{"formula": "low quartz (SiO2)", "case": "(S_O + Ge_Si) complex", "xc": "HSE06", "metastable E(+2/+1) - E_VBM [eV]": 0.32, "metastable E_CBM - E(+2/+1) [eV]": 7.46}
{"formula": "K2ThSeS2", "sg": "C2/m", "case": "Th on K's site, site 2d at 0 0.5 0.5", "xc": "r2SCAN+rVV10 with HSE06 band edges", "PL FWHM (300 K, hole capture, initial charge +2) [eV]": 0.32}